First-principles data

Compound; Symmetry; Case; Functional; Remark; Highest optical phonon frequency at Γ [cm-1]
HfZrTiS6; P3m1, #156; uniaxial [11-20] strain of +1.5%, laterally clamped; PET-OMat-S+D3(BJ) (machine-learned potential); without LO-TO splitting; 354
MgTaCo2; P4/mmm, #123; -; MACE-MPA-0 (machine-learned potential); without LO-TO splitting; 302
Sr4Te3; R-3m; -1% uniaxial strain along [11-20]; PBEsol; without LO-TO splitting; 150
SrMg2Bi2; P-3m1; -; r2SCAN; without LO-TO splitting; 232
CsBi2F7; Cmmm, #65; -; r2SCAN; without LO-TO splitting; 451
BaOsO3; Pm-3m; at 4 GPa; HSE06; without LO-TO splitting; 613
NbWSiC3; P3m1, #156; ε_biax = +0.8% in the (10-10) plane; PBEsol; without LO-TO splitting; 723
Cu2HgGeS2Te2; Fmm2; +0.8% biaxial strain in the (010) plane; PET-OMat-S (machine-learned potential); without LO-TO splitting; 288